Simulation summary

Formula & System & Functional & Remark & Energy of the transition state less that on the clean surface, both relative to the gas [eV] \\
\hline
N2H4* → NH2NH* + H* on Ru(10-15) precovered with 0.6 cymene nm⁻² & 1.69 nm² cell, cymene: p-cymene & RPBE//rev-vdW-DF2 & the search may have missed a lower arrangement of the layer; the clean surface's cell may differ in width & 0.17 \\
N2H4* → 2 NH2* step on the Ir(111) surface at an EtCp precoverage of 1.9 per nm² & 1.61 nm² cell & r2SCAN+rVV10//rev-vdW-DF2 & the same calculation in rev-vdW-DF2 missed its lab check on clean surfaces' barriers; the clean surface's cell may differ in width & 0.61 \\